DFT results

a Cu(111)/PbTi3O7(001) Schottky contact was studied in r2SCAN+rVV10 with HSE06 band edges (remark: this method failed a lab check: a barrier's change between two metals on one substrate), where its electron barrier equals 0.84 eV and its hole barrier equals 2.44 eV.

Within r2SCAN+rVV10, a film of TiTc(110) on Cu2GeS3(010) is found to have a shortest distance across of 2.30 Å and an interface dipole of -0.11 eV.

Within r2SCAN with HSE06 band edges, W3Pb on amorphous HfSiO4 (remark: a learned potential made the glass; doubtful) is found to have a hole barrier of 4.229 eV.

the Ag/amorphous SiO2 interface was studied in r2SCAN (remark: a learned potential made the glass), where its effective work function equals 3.985 eV, its work function of the parted electrode equals 4.031 eV and its unrelaxed work of separation equals 0.238 J/m².

the Lu5Si3/Si(100) contact, with interfacial Mo was studied in r2SCAN, where its interface energy equals 0.78 J/m².

Cmc21 Si2N2O(110) on I-42d MgGeAs2(101) was studied in r2SCAN+rVV10, where its work of separation equals 1.48 J/m², its shortest distance across equals 1.96 Å and its interface dipole equals 0.51 eV.

a film of BiOCl(001) on tetragonal MoO2(100) was studied in r2SCAN+rVV10 (remark: an idealized interface; this method failed its lab check), where its inverse interface capacitance with frozen ions equals 12.4 m²/F and its added equivalent oxide thickness with frozen ions equals 4.3 Å.

GaAs0.125P0.5625Sb0.3125/Ge on GaAs(110) was studied in HSE06 + spin-orbit coupling (remark: this method failed a lab check: barrier for electrons), where its electron barrier from the first layer into the second equals -0.330 eV.